First-principles data

PBE run on rhombohedral LaTiRu2O6 (R3, rhombohedral) finished: E_f = -2.00 eV/atom
PBE run on tetragonal Lu2ScTiO6 (I4/m, tetragonal) (remark: doubtful) finished: E_f = -3.08 eV/atom
PBE+D3(BJ) run on orthorhombic LiHTe (Pmc2_1, orthorhombic) finished: E_f = -0.38 eV/atom
SevenNet-0 (machine-learned potential) run on LiAgO (P-42m) finished: E_f = -0.87 eV/atom
PET-OMAD-S (machine-learned potential) run on cubic LiSb2 (Pa-3, cubic) finished: E_f = 0.05 eV/atom
PBE+D3(BJ) run on tetragonal Sn2CGe (P-4m2, tetragonal) finished: E_f = 0.70 eV/atom
PBEsol run on NaH (Fm-3m) finished: E_f = -0.22 eV/atom [observed: formation enthalpy -56.3 kJ/mol (rock-salt, 298 K)]
PBE run on orthorhombic Sc4Mn2Al2Sn3 (Ibam, orthorhombic) finished: E_f = -0.33 eV/atom
PBE run on cubic V4AlS8 (F-43m, cubic) finished: E_f = -0.99 eV/atom
PBEsol run on orthorhombic CrGa4 (Immm, orthorhombic) (remark: not the ground state) finished: E_f = 0.14 eV/atom
MACE-MPA-0 (machine-learned potential) run on hexagonal W2AlC (P6_3/mmc, hexagonal) finished: E_f = -0.03 eV/atom
r2SCAN+SOC run on orthorhombic ordered W0.5Mo0.5 (Imma, orthorhombic), Imma symmetry before relaxation (remark: doubtful: it includes the strain energy of another functional's geometry) finished: E_f = 0.01 eV/atom
PBE run on trigonal AuGaSe2 (P3m1, trigonal) (remark: doubtful: it includes the strain energy of another functional's geometry) finished: E_f = -0.22 eV/atom
MACE-MPA-0 (machine-learned potential) run on rhombohedral ZrSi5C4Ge2 (R3, rhombohedral) finished: E_f = 0.10 eV/atom
PBE run on hexagonal Li2Ag (P6/mmm, hexagonal) finished: E_f = -0.18 eV/atom
optB88-vdW run on trigonal SnC5 (P3m1, trigonal) finished: E_f = 1.12 eV/atom